First-principles data

[RPBE//r2SCAN+rVV10] initially bare GaN(10-10), after adsorbing 12.2 Cl per nm², reaction 1/2 Cl2(g) → Cl(surface), 0.99 nm² cell (remark: not checked against measurements; a rebuilt layer, which a real surface needn't reach): avg. reaction energy, zero to current coverage = -0.99 eV, ΔEr averaged over the coverage interval starting at 8.1 nm⁻² and ending at this coverage = -0.56 eV
[rev-vdW-DF2//r2SCAN+rVV10] β-Si3N4(10-10) with 4.5 NH2 and 4.5 NH per nm², after replacing 0.8 NH2 per nm² by Cl, reaction NH2(surface) + HCl(g) → Cl(surface) + NH3(g), 1.32 nm² cell (remark: not checked against measurements): avg. reaction energy, zero to current coverage = -0.34 eV
[rev-vdW-DF2//r2SCAN+rVV10] initially bare Ag(111), after adsorbing 10.4 O per nm², reaction 1/2 O2(g) → O(surface), 0.86 nm² cell (remark: r2SCAN+rVV10 missed its lab check; a rebuilt layer, which a real surface needn't reach): avg. reaction energy, zero to current coverage = -0.44 eV, ΔEr averaged over the coverage interval starting at 7.0 nm⁻² and ending at this coverage = -0.33 eV
[rev-vdW-DF2//r2SCAN+rVV10] Ir(111), with a quarter layer of O in fcc hollows (2×2), after adsorbing 7.9 F per nm², reaction 1/2 F2(g) → F(surface), 1.02 nm² cell (remark: r2SCAN+rVV10 missed its lab check; a rebuilt layer, which a real surface needn't reach): avg. reaction energy, zero to current coverage = -2.24 eV, ΔEr averaged over the coverage interval starting at 3.9 nm⁻² and ending at this coverage = -1.99 eV
[rev-vdW-DF2//r2SCAN+rVV10] F adsorbed on clean ZrN(100), coverage 2.4 nm⁻², reaction F(g) → F(surface), A = 0.84 nm² per surface cell (remark: not checked against measurements): avg. reaction energy, zero to current coverage = -6.07 eV
[RPBE//r2SCAN+rVV10] Ge(110), with one H on each top Ge atom, after replacing 0.7 H per nm² by Cl, reaction H(surface) + 1/2 Cl2(g) → Cl(surface) + 1/2 H2(g), 1.36 nm² cell (remark: r2SCAN+rVV10 missed its lab check on metals): avg. reaction energy, zero to current coverage = -1.42 eV
[rev-vdW-DF2//r2SCAN+rVV10] initially bare 4H-SiC(11-20), after adsorbing 18.6 H per nm², reaction 1/2 H2(g) → H(surface), 1.07 nm² cell (remark: r2SCAN+rVV10 missed its lab check on metals; a rebuilt layer, which a real surface needn't reach): avg. reaction energy, zero to current coverage = -0.94 eV, ΔEr averaged over the coverage interval starting at 14.9 nm⁻² and ending at this coverage = 0.16 eV
[RPBE//r2SCAN+rVV10] rearranged form of bare C54-TiSi2(001), after adsorbing 23.0 O per nm², reaction O(g) → O(surface), A = 1.57 nm² per surface cell (remark: not checked against measurements; a rebuilt layer, which a real surface needn't reach): avg. reaction energy, zero to current coverage = -6.57 eV
[r2SCAN+rVV10] initially clean Pd(111) after adsorption of 7.6 Br atoms per nm², reaction HBr(g) → Br(surface) + 1/2 H2(g), A = 0.79 nm² per surface cell (remark: this method missed its lab check; a rebuilt layer, which a real surface needn't reach; its electronic state is in doubt; r2SCAN+rVV10's magnetism here may be an artefact): avg. reaction energy, zero to current coverage = -1.06 eV
[rev-vdW-DF2//r2SCAN+rVV10] HBr/α-Al2O3(1-102) adsorption system (6.6 molecules nm⁻², initially clean surface), reaction HBr(g) → HBr(surface, split or whole), A = 1.22 nm² per surface cell (remark: not checked against measurements; a rebuilt layer, which a real surface needn't reach): avg. reaction energy, zero to current coverage = -1.55 eV, ΔEr averaged over the coverage interval starting at 4.1 nm⁻² and ending at this coverage = -1.05 eV
[RPBE//r2SCAN+rVV10] initially clean Cu(100) after adsorption of 3.9 S atoms per nm², reaction S(g) → S(surface), A = 1.01 nm² per surface cell (remark: r2SCAN+rVV10 missed its lab check): avg. reaction energy, zero to current coverage = -4.38 eV
[rev-vdW-DF2//r2SCAN+rVV10] Br adsorbed on clean InP(110), coverage 4.1 nm⁻², reaction 1/2 Br2(g) → Br(surface), A = 1.47 nm² per surface cell (remark: r2SCAN+rVV10 missed its lab check on metals; a rebuilt layer, which a real surface needn't reach): avg. reaction energy, zero to current coverage = -1.64 eV, ΔEr averaged over the coverage interval starting at 2.7 nm⁻² and ending at this coverage = -1.61 eV
[r2SCAN+rVV10] initially bare Ru(10-10), after adsorbing 2.2 S per nm², reaction S(g) → S(surface), 0.92 nm² cell (remark: this method missed its lab check; r2SCAN+rVV10's magnetism here may be an artefact): avg. reaction energy, zero to current coverage = -6.17 eV
[RPBE//r2SCAN+rVV10] initially bare Co(0001), after adsorbing 4.8 Cl per nm², reaction Cl(g) → Cl(surface), 0.63 nm² cell (remark: r2SCAN+rVV10 missed its lab check): avg. reaction energy, zero to current coverage = -3.15 eV
[rev-vdW-DF2//r2SCAN+rVV10] bixbyite Y2O3(111) with 0.5 O nm⁻² substituted by S, starting from the clean surface, reaction O(surface) + 1/2 S2(g) → S(surface) + 1/2 O2(g), A = 1.94 nm² per surface cell (remark: not checked against measurements): avg. reaction energy, zero to current coverage = 1.46 eV
[HSE06//r2SCAN+rVV10] initially bare hexagonal La2O3(0001), after adsorbing 3.3 HBr per nm², reaction HBr(g) → HBr(surface, split or whole), 1.20 nm² cell (remark: not checked against measurements; a rebuilt layer, which a real surface needn't reach): avg. reaction energy, zero to current coverage = -2.30 eV, ΔEr averaged over the coverage interval starting at 1.7 nm⁻² and ending at this coverage = -2.56 eV
[rev-vdW-DF2//r2SCAN+rVV10] initially clean Al(100) after adsorption of 12.6 I atoms per nm², reaction 1/2 I2(g) → I(surface), A = 1.27 nm² per surface cell (remark: r2SCAN+rVV10 missed its lab check; a lower structure may exist; a rebuilt layer, which a real surface needn't reach): avg. reaction energy, zero to current coverage = -1.20 eV, ΔEr averaged over the coverage interval starting at 9.4 nm⁻² and ending at this coverage = -0.74 eV
[rev-vdW-DF2//r2SCAN+rVV10] amorphous HfO2 with 6.7 OH per nm², after adsorbing 1.7 HCl per nm², reaction HCl(g) → HCl(surface, split or whole), 1.20 nm² cell (remark: not checked against measurements; a rebuilt layer, which a real surface needn't reach; one patch of a glass that a learned potential made): avg. reaction energy, zero to current coverage = -1.49 eV, ΔEr averaged over the coverage interval starting at 0.8 nm⁻² and ending at this coverage = -1.41 eV
[r2SCAN+rVV10] initially clean Nb(110) after adsorption of 3.3 Br atoms per nm², reaction Br(g) → Br(surface), A = 0.92 nm² per surface cell (remark: this method missed its lab check): avg. reaction energy, zero to current coverage = -4.74 eV
[rev-vdW-DF2//r2SCAN+rVV10] initially clean Rh(111) after adsorption of 1.3 Br atoms per nm², reaction 1/2 Br2(g) → Br(surface), A = 0.75 nm² per surface cell (remark: r2SCAN+rVV10 missed its lab check; its electronic state is in doubt; r2SCAN+rVV10's magnetism here may be an artefact): avg. reaction energy, zero to current coverage = -2.15 eV
[RPBE//r2SCAN+rVV10] silicon (111) surface, fully fluorine-terminated with one F per top Si atom, after adsorbing 1.7 F per nm², reaction 1/2 F2(g) → F(surface), A = 1.15 nm² per surface cell (remark: r2SCAN+rVV10 missed its lab check on metals; a rebuilt layer, which a real surface needn't reach): avg. reaction energy, zero to current coverage = -2.84 eV
[r2SCAN+rVV10] initially clean m-ZrO2(001) with 0.9 HBr/nm² adsorbed (rearranged structure), reaction HBr(g) → HBr(surface, split or whole), A = 1.07 nm² per surface cell (remark: not checked against measurements): avg. reaction energy, zero to current coverage = -2.89 eV
[HSE06//r2SCAN+rVV10] HF/α-MoO3(010) adsorption system (7.0 molecules nm⁻², initially clean surface), reaction HF(g) → HF(surface, split or whole), A = 1.29 nm² per surface cell (remark: not checked against measurements; a rebuilt layer, which a real surface needn't reach; the slab may be too thin): avg. reaction energy, zero to current coverage = -0.43 eV, ΔEr averaged over the coverage interval starting at 5.4 nm⁻² and ending at this coverage = -0.49 eV
[RPBE//r2SCAN+rVV10] initially bare Mo(211), after adsorbing 1.0 N per nm², reaction 1/2 N2(g) → N(surface), 0.97 nm² cell (remark: r2SCAN+rVV10 missed its lab check; r2SCAN+rVV10's magnetism here may be an artefact): avg. reaction energy, zero to current coverage = -1.02 eV
[r2SCAN+rVV10] F adsorbed on clean HfN(100), coverage 19.6 nm⁻², reaction F(g) → F(surface), A = 0.81 nm² per surface cell (remark: not checked against measurements; a rebuilt layer, which a real surface needn't reach; the slab may be too thin): avg. reaction energy, zero to current coverage = -5.72 eV
[rev-vdW-DF2//r2SCAN+rVV10] initially clean SrO-terminated tetragonal SrTiO3(001) slab with 5.0 HCl per square nanometre adsorbed, reaction HCl(g) → HCl(surface, split or whole), A = 1.21 nm² per surface cell (remark: not checked against measurements; a rebuilt layer, which a real surface needn't reach): avg. reaction energy, zero to current coverage = -2.02 eV, ΔEr averaged over the coverage interval starting at 2.5 nm⁻² and ending at this coverage = -1.79 eV
[RPBE//r2SCAN+rVV10] α-quartz SiO2(0001) with 9.7 F per nm², after replacing 4.2 O per nm² by 2 F each, reaction O(surface) + F2(g) → 2 F(surface) + 1/2 O2(g), 1.44 nm² cell (remark: not checked against measurements): avg. reaction energy, zero to current coverage = -3.73 eV
[r2SCAN+rVV10] initially clean Au(111) after adsorption of 3.4 F atoms per nm², reaction F(g) → F(surface), A = 0.87 nm² per surface cell (remark: this method missed its lab check): avg. reaction energy, zero to current coverage = -2.84 eV
[rev-vdW-DF2//r2SCAN+rVV10] TaN(100) slab (cubic polymorph), initially bare, with O surface coverage of 5.2 atoms per square nanometre, reaction O(g) → O(surface), A = 0.77 nm² per surface cell (remark: not checked against measurements; a rebuilt layer, which a real surface needn't reach; the starting surface has a lower form): avg. reaction energy, zero to current coverage = -7.05 eV
[r2SCAN+rVV10] S-substituted monoclinic WO3(001) (2.8 O/nm² replaced, initially bare surface), reaction O(surface) + 1/2 S2(g) → S(surface) + 1/2 O2(g), A = 1.08 nm² per surface cell (remark: not checked against measurements): avg. reaction energy, zero to current coverage = 1.78 eV
[HSE06//r2SCAN+rVV10] rearranged form of bare β-Ga2O3(010), after adsorbing 10.2 HCl per nm², reaction HCl(g) → HCl(surface, split or whole), 1.37 nm² cell (remark: not checked against measurements; a rebuilt layer, which a real surface needn't reach): avg. reaction energy, zero to current coverage = -1.35 eV, ΔEr averaged over the coverage interval starting at 7.3 nm⁻² and ending at this coverage = -0.60 eV